Simulation summary

According to r²SCAN, Y$_{5}$Pt$_{4}$ (#12) has a mean distance from Y to its 4 nearest neighbours of 2.932 Å.